DFT results

compound, space group, case, functional, remark, result
orthorhombic Al₃Cu₂NiHf₂Sc(010), Amm2, 5.6 Å thick layer, DFT (r2SCAN), -, mean nearest-neighbour distance 2.486 Å; slab thickness between the outermost nuclei 4.237 Å; shortest interatomic distance 2.451 Å
tetragonal Bi₄Y₅Se, I4/m, -, DFT (PBEsol), without LO-TO splitting, highest phonon wavenumber at q = 0 (without LO–TO splitting) 166 1/cm